First-principles data

## IrYAsO [No. 129]
r2SCAN meta-GGA results
Y 4d electron count per atom (filled states): 1.4
normalized first moment of the occupied Y 4d projected density of states about EF: -5.14 eV
Ir 5d electron count per atom (filled states): 7.9
normalized first moment of the occupied Ir 5d projected density of states about EF: -3.96 eV
As 4s electron count per atom (filled states): 1.6
normalized first moment of the occupied As 4s projected density of states about EF: -12.67 eV

## AlZnRhZr [No. 216]
r2SCAN meta-GGA results
Zr-4d N(EF) per eV per Zr atom: 0.50
Rh-4d N(EF) per eV per Rh atom: 0.30
Zn-3d N(EF) per eV per Zn atom: 0.015
Al-3p N(EF) per eV per Al atom: 0.18

## YScSi4CN6 [P63mc]
r2SCAN meta-GGA results
principal component of the electric field gradient at the carbon site: 0.041 ×10²¹ V/m²
C quadrupolar asymmetry parameter ηQ: 0.00

## Ag5Se [P-62m]
r2SCAN meta-GGA results
ΔHf: 0.01 eV atom⁻¹

## VNb2O6 [No. 136]
r²SCAN+U results
E(VB) − E(VB−1) in the spin channel of the valence-band maximum: 0.04 eV

## AlSr2Ge3 [No. 62]
r2SCAN meta-GGA results
remark: metallic, and in good metals electrons carry most of the heat
Pugh ratio (K/G): 1.52
vl: 4.48 km/s
transverse sound velocity: 2.66 km/s
average elastic wave velocity vm: 2.94 km/s
Debye temperature θD: 297 K
minimum lattice thermal conductivity κ_min: 0.63 W/m-K

## BiIn5Mg2 [No. 55]
r2SCAN meta-GGA results
maximum ρλ over the transport axes: 15.1 ×10⁻¹⁶ Ω m²

## CdH2SBr2 [No. 36]
r²SCAN+rVV10 results
electron effective mass mn* (density of states): 0.37 m_0
CB effective density of states at room temperature: 5.7e+18 cm⁻³
energy separation to the next conduction band: 0.74 eV
effective mass of holes: 2.9 m_0
density of states effective mass of holes: 3.5 m_0
effective DOS Nv (T = 300 K): 1.7e+20 cm⁻³